DFT results

revPBE0 run on ZnLuAlTe4 (I-4) finished: calculated band gap = 3.29 eV
HSE12 run on MnPd8 (I4/mmm) finished: calculated band gap = 0.00 eV
r²SCAN run on Pb2HgS2Cl2 (C2/m), +3% biaxial strain in the (001) plane (remark: doubtful: it relaxed to a cell whose proportions differ from the given one's by over 8%) finished: hole mass (harmonic mean over directions) = 1.918 m_e, energy relative to the unstrained cell = 9.607 meV/atom, mean in-plane stress, positive in tension = 1.733 GPa
r²SCAN run on AuScO2 (R-3m), on the lattice of AgScO2 finished: hole mass (harmonic mean over directions) = 0.412 m_e, shear modulus (Hill average) = 48.48 GPa, Young's modulus (Hill average) = 131.1 GPa, elastic constant C11 = 218.9 GPa, elastic constant C12 = 77.49 GPa